Calculated properties

With DFT (r2SCAN), we obtain for a (100) slab of spinel nickel orthogermanate (remark: may be polar) a surface formation energy of 1.51 J/m^2. With RPBE, we obtain for a (221) slab of orthorhombic Pt5ZnAl2 (Cmmm, #65) a surface formation energy of 1.33 J/m^2. With DFT (r2SCAN), we obtain for a (100) slab of tetragonal pentatungsten trisilicide (I4/mcm, #140) a surface formation energy of 2.48 J/m^2. Calculations on a (001) slab of tetragonal NaYS4 (P4/nbm, #125) with r2SCAN+rVV10 (remark: may be polar) yield a surface formation energy of 1.03 J/m^2.